Ir2ZnGe (space group P4/mmm) by PBEsol (remark: doubtful) => ⟨v_F⟩ 3.483 10⁵ m/s
Sc2InS (space group R3m) by PBEsol (remark: doubtful) => ⟨v_F⟩ 3.585 10⁵ m/s
PtAg3 (space group Pm-3m) by HSE06 => ⟨v_F⟩ 10.44 10⁵ m/s
LiAgCu (space group Imm2), on the lattice of AuAgCu by SOGGA (remark: doubtful) => ⟨v_F⟩ 8.956 10⁵ m/s
LaLuS2 (space group R3m) by HSE06 (remark: doubtful) => ⟨v_F⟩ 3.986 10⁵ m/s
LaInGaSn (space group Pmmm) by HSE06 (remark: doubtful) => ⟨v_F⟩ 6.356 10⁵ m/s
MgLaSn2 (space group P4/mmm) by optPBE-vdW (remark: doubtful) => ⟨v_F⟩ 6.102 10⁵ m/s
ScNb2Al (space group P4/mmm) by r2SCAN (remark: doubtful) => ⟨v_F⟩ 2.779 10⁵ m/s
Y2NiMg (space group P4/mmm) by rMS-RPBEl (remark: doubtful) => ⟨v_F⟩ 3.890 10⁵ m/s
Ag2GeSn (space group P4/mmm) by r²SCAN+SOC (remark: doubtful) => ⟨v_F⟩ 10.53 10⁵ m/s
CdSbP (space group P3m1) by optB88-vdW (remark: doubtful) => ⟨v_F⟩ 7.295 10⁵ m/s
Sn2AsTe (space group R-3m) by LDA (remark: doubtful) => ⟨v_F⟩ 7.026 10⁵ m/s
MgMoAu2 (space group P4/mmm) by r2SCAN => ⟨v_F⟩ 5.716 10⁵ m/s
TiCuZnIn (space group F-43m) by SCAN => ⟨v_F⟩ 3.487 10⁵ m/s
Y2PdAg (space group P4/mmm) by r²SCAN+SOC (remark: doubtful) => ⟨v_F⟩ 5.184 10⁵ m/s
Cd2PtAg (space group P4/mmm) by PBEsol (remark: doubtful) => ⟨v_F⟩ 8.876 10⁵ m/s
Mg2LiNi (space group P4/mmm), constrained to the Mg2PdNi lattice by rMS-RPBEl (remark: doubtful) => ⟨v_F⟩ 6.253 10⁵ m/s
NbVPd2 (space group P4/mmm) by r2SCAN (remark: doubtful) => ⟨v_F⟩ 4.103 10⁵ m/s
dititanium carbide (space group P-3m1) by AM05 (remark: doubtful) => ⟨v_F⟩ 2.457 10⁵ m/s
CaPtZn2 (space group P4/mmm) by PBEsol (remark: doubtful) => ⟨v_F⟩ 7.553 10⁵ m/s
MgZr2Ga (space group P4/mmm) by HSE06 (remark: doubtful) => ⟨v_F⟩ 3.874 10⁵ m/s
AgLa2Y (space group P4/mmm) by LDA (remark: doubtful) => ⟨v_F⟩ 3.092 10⁵ m/s
1T-silicon ditelluride, +1% [11-20] uniaxial strain by rVV10 => ⟨v_F⟩ 4.912 10⁵ m/s, energy difference ΔE with respect to the unstrained lattice 0.371 meV per atom, tension-positive uniaxial stress 0.383 GPa
In2Te (space group P-3m1) by HSEsol+SOC (remark: doubtful) => ⟨v_F⟩ 7.471 10⁵ m/s
MgYAuGa (space group F-43m), uniaxial ε_[110] = +2%, ε_⊥ = 0 by HSE06 => ⟨v_F⟩ 8.807 10⁵ m/s, energy difference ΔE with respect to the unstrained lattice 2.952 meV per atom, tension-positive uniaxial stress 2.277 GPa
NbGa (space group Cmcm) by r2SCAN => ⟨v_F⟩ 4.554 10⁵ m/s
Mg3Al (space group Pm-3m) by HSE06 (remark: doubtful) => ⟨v_F⟩ 10.78 10⁵ m/s
MoNi (space group Pmma) by LDA (remark: doubtful) => ⟨v_F⟩ 3.241 10⁵ m/s
InGe (space group Fd-3m) by TM (remark: doubtful) => ⟨v_F⟩ 10.53 10⁵ m/s
LaScZn2 (space group Fm-3m) by r2SCAN => ⟨v_F⟩ 2.869 10⁵ m/s, direction-averaged ω_p 3.750 eV, directionally averaged resistivity–mean free path product 11.93 10⁻¹⁶ Ω m²
TiZr3 (space group Pmm2) by rVV10 (remark: doubtful) => ⟨v_F⟩ 2.503 10⁵ m/s
Sc2RuIn (space group P4/mmm) by PBEsol (remark: doubtful) => ⟨v_F⟩ 5.361 10⁵ m/s